First-principles data

hybrid DFT (HSE06) run on hexagonal La2O3 (P-3m1, No. 164), point defect Mn_La, charge +1, spin 3/2, about Cs symmetry, nucleus: La with 7 O at 2.32 to 2.71 Å, 3.36 Å from the atom with the most spin, mean of 3 alike (remark: hardly checked against measurements for such a metal; this charge is never the stable one; the isotropic part lacks core polarization) finished: ¹³⁹La A-tensor principal component (smallest in magnitude) = 12.7 MHz, intermediate-magnitude principal value of the ¹³⁹La hyperfine tensor = 13.4 MHz, largest-magnitude principal value of the ¹³⁹La hyperfine tensor = 17.0 MHz